Crystal	Case	Theory	Remark	Result
gas-phase dissociative electron attachment e⁻ + Nb(NtBu)Br3 → NbBr3⁻ + NtBu	-	PBE0-D3(BJ)//ωB97X-D3(BJ)	not checked against measurements; the double hybrid and the other functionals disagree	thermochemical reaction threshold ΔE(0 K) 3.22 eV
bare (0001) surface of α-Al₂O₃	surface O atom (bonded to 2 Al, and to Mo of the adsorbate; 0.1 Å below the adsorbate-free surface's top heavy atom) beside the adsorbed product of the step MoCl5 → MoCl4* + Cl*, 0.73 nm⁻² coverage	r2SCAN+rVV10	the product may have lower forms	O-Al bond length (min) 1.87 Å; longest O–Al bond length 1.95 Å; interatomic distance of the O-Mo bond (substrate to adsorbate) 1.87 Å
α-cristobalite SiO₂(101) slab bearing 4.9 single silanols (≡Si-OH) per square nanometer of surface	band of the O-H stretch of OH bonded to Hf (the 3rd highest in wavenumber of 3 such; one mode per cell) at the reacting site before the step Hf-O-H* + ZrCl4 → Hf-O-ZrCl3* + HCl (earlier: HfCl4 binds at O-H and loses Cl as HCl, then H2O replaces the grafted group's Cl with OH, releasing HCl (three times)), in-plane cell area of 1.6 nm²	rev-vdW-DF2	-	average bond length for the stretching mode 0.973 Å
normal Zn-O bond near the amorphous SiO₂/amorphous InGaZnO₄ interface (model 2)	0.1 Å into the amorphous SiO2 from interface 1, total charge 0, reaction: Zn-O + H2O → Zn-OH + H-O	HISS + transition-state theory with a kT/h prefactor	one path at one site in one model; not checked against measurements	zero-point-corrected log10 of the reverse reaction rate in s⁻¹ at 125 °C 4.7; zero-point-corrected log10 of the reverse reaction rate in s⁻¹ at 400 °C 8.3